Computed values

one-shot HSE06 on r²SCAN+rVV10 orbitals and geometries predicts that a free-standing (100) slab of tetragonal (P42/nmc) HfO2 with 8 cation layers (indexing cell 3.6 Å × 3.6 Å × 5.2 Å, H2O uptake of 3 per 37 Å² per side) (remark: not checked against measurements; it may have no barrier to the lower form; only metastable) has a ΔE vs. bulk m-phase (P21/c) and free H2O at 0 K of 101.8 meV per cation.
r²SCAN on r²SCAN+rVV10 geometries gives a free-standing (100) slab of tetragonal (P42/nmc) Hf0.5Zr0.5O2 with 8 cation layers (indices based on a 3.6 × 3.6 × 5.2 Å unit cell, layered Hf/Zr ordering, 4 adsorbed H2O per face, 37 Å² surface cell) (remark: not checked against measurements) a ΔE vs. bulk m-phase (P21/c) and free H2O at 0 K of -37.8 meV per cation and an energy of the uncleaved crystal above the bulk monoclinic phase (space group P21/c) of 113.7 meV per cation.